First-principles data

With r2SCAN+rVV10, we obtain for bulk fluorite-type CoSi2 (stress-free) (remark: not checked against measurements) a lattice constant a of 5.307 Å.

With DFT (LDA), we obtain for perovskite CaTiO3 with 3 Sn for Ti in 8 formula units (one quasi-random cell, stress-free, space group P1, pseudocubic axes a ≤ b ≤ c) (remark: not checked against measurements) a unit-cell dimension a of 3.808 Å, a b of 3.827 Å, a lattice parameter c of 3.833 Å, a unit-cell volume per formula unit (V/Z) of 55.84 Å³, a mean interoctahedral B–X–B bond angle of 149.8 deg and a maximum deviation of the cell angles from 90° of 1.6 deg.

Calculations on wurtzite AlN with 25% Be and 25% Ge on the cation sublattice (stress-free, one quasi-random Al24Be12Ge12N48 cell) with hybrid DFT (HSE06) (remark: not checked against measurements) yield an a-axis length of 3.043 Å and a lattice constant c of 4.909 Å.

With DFT (r2SCAN), we obtain for Zr5Sb3As in P6_3/mcm a unit cell dimension a of 8.627 Å and a lattice parameter c of 5.955 Å.

With DFT (PBEsol), we obtain for rutile TiO2 with 1 Al for Ti and 1 Cl for O in 16 formula units (lowest arrangement found, stress-free, space group Cm, the ideal rutile cell's axes a ≤ b) (remark: not checked against measurements; the rutile cell can't hold a distortion that may lower it) a unit-cell dimension a of 4.631 Å, a b of 4.631 Å, a lattice parameter c of 2.944 Å, a unit-cell volume per formula unit (V/Z) of 31.55 Å³ and a maximum deviation of the cell angles from 90° of 1.8 deg.

Calculations on polar orthorhombic (Pca21) HfO2 with Ce on 37.5% of the cation sites (stress-free, one quasi-random Hf20Ce12O64 cell) with hybrid DFT (HSE06) (remark: not checked against measurements; the polar phase is strongly distorted) yield an a-axis length of 5.352 Å, a lattice parameter b of 5.193 Å and a lattice constant c of 5.214 Å.

Calculations on wurtzite AlN with Zr on 6.25% of the cation sites and compensating vacancies on 2.08% of the cation sites ((0001) film at +3% biaxial strain, one quasi-random Al44Zr3N48 cell) with r2SCAN+rVV10 (remark: not checked against measurements) yield an a-axis length of 3.243 Å and a lattice constant c of 4.841 Å.

With hybrid DFT (HSE06), we obtain for wurtzite AlN with Hf on 4.17% of the cation sites and C on 4.17% of the anion sites (stress-free, one quasi-random Al46Hf2C2N46 cell) (remark: not checked against measurements) an a-axis length of 3.141 Å and a lattice constant c of 4.954 Å.

With DFT (PBEsol), we obtain for a superlattice of alternating rutile TiO2 and HfO2 layers in the (001) orientation (5 and 1 cation planes in turn, stress-free, space group C2/m, the ideal rutile cell's axes a ≤ b) (remark: not checked against measurements; the rutile cell can't hold a distortion that may lower it) a unit-cell dimension a of 4.638 Å, a b of 4.638 Å, a lattice parameter c of 2.990 Å, a unit-cell volume per formula unit (V/Z) of 32.17 Å³ and a maximum deviation of the cell angles from 90° of 0.6 deg.

With DFT (r2SCAN), we obtain for polar orthorhombic (Pca21) Hf0.5Zr0.5O2 with Er on 6.25% of the cation sites and compensating vacancies on 1.56% of the O sites ((001) film at 0% biaxial strain, one quasi-random Hf15Zr15Er2O63 cell) (remark: not checked against measurements) an a-axis length of 5.277 Å, a lattice parameter b of 5.065 Å and a lattice constant c of 5.105 Å.

Calculations on wurtzite Al0.75Sc0.25N with 4.17% Zn and 4.17% Si on the cation sublattice (stress-free, one quasi-random Al32Sc12Si2Zn2N48 cell) with DFT (r2SCAN) (remark: not checked against measurements) yield an a-axis length of 3.221 Å and a lattice constant c of 5.017 Å.

Calculations on layered hexagonal AlN alloyed with Zn and Ta (25% and 12.5% of the cation sublattice, respectively), flat layers imposed (stress-free, one quasi-random Al30Zn12Ta6N48 cell) with r2SCAN+rVV10 (remark: not checked against measurements) yield an a-axis length of 3.355 Å and a lattice constant c of 4.343 Å.

Calculations on cubic rocksalt (B1) Al0.83Sc0.17N with 4.17% lanthanum substitution on the cation sublattice (stress-free, one quasi-random Al38Sc8La2N48 cell) with DFT (r2SCAN) (remark: not checked against measurements) yield an a-axis length of 4.218 Å.

With DFT (r2SCAN), we obtain for wurtzite AlN with 12.5% Sr and 12.5% Ge on the cation sublattice (stress-free, one quasi-random Al36Sr6Ge6N48 cell) (remark: not checked against measurements) an a-axis length of 3.217 Å and a lattice constant c of 5.160 Å.

Calculations on wurtzite AlN with 16.7% Ca and 16.7% Hf on the cation sublattice ((0001) film at -3% biaxial strain, one quasi-random Al32Ca8Hf8N48 cell) with DFT (LDA) (remark: not checked against measurements) yield an a-axis length of 3.179 Å and a lattice constant c of 5.247 Å.

Calculations on D022 Al3V (D022 structure) with RPBE yield a unit cell dimension a of 3.7957 Å and a lattice parameter c of 8.3654 Å. Experiment gives Al3V (I4/mmm) a = 3.78, c = 8.321 Å (D022).